First-principles data

| Compound | Symmetry | Functional | Remark | Result |
|---|---|---|---|---|
| 4H-tin(IV) sulfide | - | LDA | - | cell volume per atom 22 A^3/atom |
| AlZr₂HfC₄ | Pmmm | PET-OMAD-S (machine-learned potential) | without LO-TO splitting | maximum zone-center phonon frequency (no LO-TO splitting) 688 1/cm |